Simulation summary

Compound	Space group	System	Method	Remark	Electron effective mass [m_e]
C3H20N4S10	No. 42	-	HSE06+D3(BJ)	-	0.97
Mg4SSe2Te	R3m	-	DFT-r2SCAN	-	0.23
CsRbSrH4	Cmcm	-	DFT-PBEsol	-	0.73
CdMgRb2F6	No. 225	under biaxial strain of -2% in the (001) plane	HLE16	-	0.80
CdSnSeTe	No. 186	-	GLLB-SC	-	0.13
Pb3As2O8	No. 12	-	r2SCAN+rVV10	-	0.84
MgZnO2	C2/m	+3% biaxial strain in the (001) plane, other dimensions held	DFT-r2SCAN	-	0.28
SnO	No. 64	at 4 GPa	mBEEF	-	0.26
CdI2-type HfS2	-	+2% strain along [0001], no Poisson relaxation	DFT-r2SCAN	-	0.60
RuBaO4	No. 141	-	DFT-PBEsol	doubtful	2.53
W4SeTe7	Pm	+1.6% uniaxial strain along [100]	DFT (LDA)	-	0.55
AlScLu2O6	No. 12	+3% strain along [010], no Poisson relaxation	DFT-r2SCAN	-	0.60